Calculated properties

formula; space group; system; method; IP [eV]
Sr2PdO3; Immm, #71; (100) surface, d_slab = 3.6 Å; DFT (PBE); 1.65